Computed values

Task: estimate the DFT (r2SCAN) result for the barium manganese germanide Ba2Mn5Ge4 [C2/m].
Answer: cell volume per atom 23 Å3/atom

Q: What does DFT (r2SCAN) give for La3Mg3Ir2Au [P-62m]?
A: The absolute value of the nuclear quadrupole coupling constant of magnesium is 2.06 MHz and the highest Mg NQR frequency is 0.548 MHz.

Task: estimate the r2SCAN+U result for CsRb2PuI8 [P2/m].
Answer: electric field gradient V_zz at Cs -3.28 ×10²¹ V/m², quadrupole asymmetry parameter for cesium 0.31, absolute value of the nuclear quadrupole coupling constant of cesium 0.272 MHz, highest Cs NQR frequency 0.058 MHz, electric field gradient V_zz at Rb -1.15 ×10²¹ V/m² and quadrupole asymmetry parameter for rubidium 0.97

Task: estimate the DFT (r2SCAN) result for YCu4In8 [I4/mmm].
Answer: cell volume per atom 20 Å3/atom

Q: What does DFT (r2SCAN) give for Sn [P63/mmc]?
A: The Re ε_r at 633 nm wavelength is -45 and the imaginary permittivity ε″ at 633 nm is 27.

Q: What does DFT (r2SCAN) give for Fe2WGa [Fm-3m]?
A: The heat of formation is 0.0 eV atom⁻¹.

Q: What does hybrid DFT (HSE06) give for MnGaMoO6 [P42nm]?
A: The magnitude of the largest Mn magnetic moment within atomic spheres is 2.76 Bohr magnetons and the magnitude of the largest Mo magnetic moment within atomic spheres is 0.52 Bohr magnetons.

Q: What does DFT (r2SCAN) give for the potassium neptunium fluoride K4NpF10 [I4/m]?
A: The heat of formation is -3.1 eV atom⁻¹.

Q: What does r2SCAN+rVV10 give for SrIrSb [C2/m]?
A: The worst-axis ρ_0λ is 51.0 ×10⁻¹⁶ Ω m².

Task: estimate the DFT (r2SCAN) result for the barium aluminum silicide BaAl2Si2 [I4/mmm].
Answer: Re ε_r at 633 nm wavelength 2.8 and imaginary permittivity ε″ at 633 nm 20

Task: estimate the DFT (r2SCAN) result for GeO12Rb2W3 [C2].
Answer: m_e* 4.10 m_e

Task: estimate the DFT (r2SCAN) result for La5CoPb3 [P63/mcm].
Answer: total magnetic moment per atom 0.0 μB/atom

Q: What does DFT (r2SCAN) give for the strontium manganese ruthenium arsenide SrMnRuAs2 [I-4m2]?
A: The cell volume per atom is 20 Å3/atom.

Q: What does r2SCAN shifted to the HSE06 gap give for ZnGaON [Pmc21]?
A: The computed absorption edge offset above E_g is 0.05 eV, the direct-transition absorption onset at α = 10 × 10⁴ cm⁻¹ is 3.57 eV, the linear absorption coefficient (direct transitions, 589 nm) is 0.00 per μm and the photovoltaic efficiency limit of a 0.5 μm film from direct optical transitions is 8.5 %.

Task: estimate the DFT (r2SCAN) result for the lanthanum platinum gallium silicide LaPtGaSi [Cmcm].
Answer: reflectance at 450 nm 42 %, reflectance at 550 nm 47 %, reflectance at 633 nm 52 % and reflectance at 650 nm 52 %

Q: What does r2SCAN+U give for Sr3Fe2MoO9 [C2/m]?
A: The computed band gap E_g is 1.5 eV.

Task: estimate the DFT (r2SCAN) result for the La-Ir-Pd-Al compound La2Ir3PdAl4 [P-4m2].
Answer: spectral position of the reflectivity minimum 570 nm and reflectivity at the dip wavelength 49 %

Task: estimate the r2SCAN+U result for AsCsF6Ni [C2].
Answer: heat of formation -2.4 eV atom⁻¹

Q: What does DFT (r2SCAN) give for NSbTi3 [Cmcm]?
A: The elastic stiffness C11 is 195 GPa, the elastic stiffness C12 is 123 GPa, the elastic stiffness C13 is 127 GPa, the elastic stiffness C22 is 173 GPa, the elastic stiffness C23 is 123 GPa and the elastic stiffness C33 is 290 GPa.

Task: estimate the DFT (r2SCAN) result for the cesium chromium hydride Cs2CrH5 [P4/mmm].
Answer: cell volume per atom 21 Å3/atom

Q: What does DFT (r2SCAN) give for the zirconium gold aluminum germanide Zr3AuAl3Ge2 [P-62m]?
A: The nearest-neighbour Au–Al distance is 2.61 angstrom, the nearest-neighbour Al–Ge distance is 2.63 angstrom and the nearest-neighbour Zr–Au distance is 2.78 angstrom.

Task: estimate the DFT (r2SCAN) result for the Sc-Pt-Zn compound Sc8PtZn2 [C2/m].
Answer: total magnetic moment per atom 0.1 μB/atom

Q: What does DFT (r2SCAN) give for BaNd2ZnO5 [I4/mcm]?
A: The energy offset between the first and second valence bands is 0.00 eV.

Q: What does DFT (r2SCAN) give for Pa [Fm-3m]?
A: The density of states at the Fermi level is 1.51 per eV per atom.

Task: estimate the DFT (r2SCAN) result for alpha-ErLiO2.
Answer: bulk modulus divided by modulus of rigidity 1.88, speed of longitudinal sound waves 5.28 km/s, transverse speed of sound 2.95 km/s, mean acoustic wave velocity 3.28 km/s, T_Debye 424 K and minimum lattice thermal conductivity 1.2 W/mK

Q: What does r2SCAN shifted to the HSE06 gap give for the strontium zinc tin oxide Sr2ZnSnO5 [Cmc2_1]?
A: The index of refraction for a-polarized light (589 nm) is 1.97, the n (E ∥ b, λ = 589 nm) is 1.96 and the refractive index n in the crystallographic c direction at λ = 589 nm is 1.91.

Task: estimate the DFT (r2SCAN) result for the Ti-W-Ir compound Ti4WIr3 [P4/mmm].
Answer: spectral position of the reflectivity minimum 420 nm and reflectivity at the dip wavelength 48 %

Q: What does DFT (r2SCAN) give for the strontium iron nitride Sr3FeN3 [Cmcm]?
A: The heat of formation is -0.8 eV atom⁻¹.

Q: What does r2SCAN+U shifted to the HSE06 gap give for Sr4Cr3O10 [I4/mmm]?
A: The computed absorption edge offset above E_g is 0.37 eV, the direct-transition absorption onset at α = 10 × 10⁴ cm⁻¹ is 2.48 eV, the linear absorption coefficient (direct transitions, 589 nm) is 0.011 per μm and the photovoltaic efficiency limit of a 0.5 μm film from direct optical transitions is 12.7 %.

Q: What does DFT (r2SCAN) give for the yttrium rhodium iridium phosphide Y2Rh3IrP4 [P-4m2]?
A: The ε″ (interband, 0.5 eV) is 42, the ε″ (interband, 0.75 eV) is 26, the ε″ (interband, 1 eV) is 17, the ε″ (interband, 1.25 eV) is 18, the ε″ (interband, 1.5 eV) is 19 and the ε″ (interband, 2 eV) is 16.

Task: estimate the DFT (r2SCAN) result for BiMgO3 [R-3].
Answer: number of electrons in occupied 6s states per Bi atom 1.4, normalized first moment of the occupied Bi 6s projected density of states about the VBM -8.81 eV, number of electrons in occupied 6p states per Bi atom 1.2, normalized first moment of the occupied Bi 6p projected density of states about the VBM -4.42 eV, number of electrons in occupied 2p states per O atom 5.1 and normalized first moment of the occupied O 2p projected density of states about the VBM -2.80 eV

Q: What does r2SCAN+SOC give for Zn(NO3)2 [R3]?
A: The magnitude of the valence-band spin splitting is 8 meV and the conduction-band spin splitting is 0.00 meV.